First-principles data

Ba3WO6 (R-3) by G0W0@r2SCAN (with r2SCAN's spin-orbit coupling added) → minimum vertical band gap from one-shot GW with spin-orbit coupling 4.81 eV, lowest direct bandgap relative to the fundamental bandgap (one-shot GW with spin-orbit interaction) 0.20 eV
NaAuO2 (Cmcm) by G0W0@r2SCAN (with r2SCAN's spin-orbit coupling added) → minimum vertical band gap from one-shot GW with spin-orbit coupling 3.95 eV, lowest direct bandgap relative to the fundamental bandgap (one-shot GW with spin-orbit interaction) 0.47 eV
SrSnGeSe3S (Ama2) by G0W0@r2SCAN (with r2SCAN's spin-orbit coupling added) → minimum vertical band gap from one-shot GW with spin-orbit coupling 2.39 eV, lowest direct bandgap relative to the fundamental bandgap (one-shot GW with spin-orbit interaction) 0.13 eV
lithium scandium selenide (LiScSe2) (I4_1/amd) by G0W0@r2SCAN (with r2SCAN's spin-orbit coupling added) → minimum vertical band gap from one-shot GW with spin-orbit coupling 2.21 eV, lowest direct bandgap relative to the fundamental bandgap (one-shot GW with spin-orbit interaction) 0.00 eV
double perovskite Ba2InO6Sb by G0W0@r2SCAN (with r2SCAN's spin-orbit coupling added) → minimum vertical band gap from one-shot GW with spin-orbit coupling 3.08 eV, lowest direct bandgap relative to the fundamental bandgap (one-shot GW with spin-orbit interaction) 0.00 eV
iodine pentoxide (I2O5) (P2_1/c) by G0W0@r2SCAN (with r2SCAN's spin-orbit coupling added) → minimum vertical band gap from one-shot GW with spin-orbit coupling 4.43 eV, lowest direct bandgap relative to the fundamental bandgap (one-shot GW with spin-orbit interaction) 0.07 eV
1T-CCl2Sc2 by G0W0@r2SCAN → minimum vertical band gap from one-shot GW with spin-orbit coupling 2.23 eV, lowest direct bandgap relative to the fundamental bandgap (one-shot GW with spin-orbit interaction) 0.28 eV
lithium thioindate (LiInS2) (Cmmm) by G0W0@r2SCAN (with r2SCAN's spin-orbit coupling added) → minimum vertical band gap from one-shot GW with spin-orbit coupling 3.57 eV, lowest direct bandgap relative to the fundamental bandgap (one-shot GW with spin-orbit interaction) 0.00 eV